Calculated properties

- KLaTa2O6 (Cmmm, orthorhombic): DFT-PBEsol unit cell dimension a 5.691 Å, unit-cell edge length b 5.693 Å, c lattice constant 7.986 Å